Calculated properties

orthorhombic MgCdZn₂O₄ (space group Cmmm), V_O⁰ center (next to 1 Cd, 1 Mg and 4 Zn), 32-atom host supercell
functional: hybrid DFT (HSE06)
mean radial displacement of the defect's first coordination shell (positive outward): -0.040 Å
maximum host-atom displacement: 0.616 Å

tetragonal MgRuGa(110) surface (space group I4mm), 9.0-Å-thick slab
functional: MS1
electronic density of states near the Fermi level (within about 0.2 eV): 0.585 states/eV per atom

trigonal Ba₃Sn₈Bi (space group P3m1), Pb_Sn center (next to 6 Sn), 12.5% Pb-doped
functional: TM
electronic density of states near the Fermi level (within about 0.4 eV): 0.504 states/eV per atom

orthorhombic Ag₃AsS₄ (space group Pmn2₁), Br_S center (site 1 of 3), substituted fraction x = 1/16
functional: r²SCAN+D4
substitution energy E_sub: -0.06 eV

rhombohedral BiAs₃ (space group R-3m)
functional: DFT (LDA)
electronic density of states near the Fermi level (within about 0.4 eV): 0.229 states/eV per atom

trigonal Ga₃Al₁₉In₂Sb₂₄ (space group P3), two solute atoms far from each other
functional: DFT (r2SCAN)
energy change ΔE on forming the pair from isolated defects: -0.003 eV

monoclinic ZrFe₅Ga₇ (space group C2)
functional: DFT-PBEsol
remark: doubtful: it relaxed to a cell whose proportions differ from the given one's by over 8%
electronic density of states near the Fermi level (within about 0.4 eV): 0.638 states/eV per atom
spin polarisation of the electronic states near the Fermi level: -19.34 %
largest atomic spin magnetic moment: 2.195 μB

trigonal Mg₆Pd₂Zn (space group P-3m1)
functional: hybrid DFT (HSE06)
remark: doubtful: it includes the strain energy of another functional's geometry
ΔE_f: -0.41 eV per atom